We ran GGA-PBE on ScFeO₃ (R3̄, #148) and found that its ΔEf is -2.34 eV atom⁻¹.
We ran GGA-PBEsol on Mg₅SnO₆ (Cm, #8) and found that its ΔEf is -2.33 eV atom⁻¹.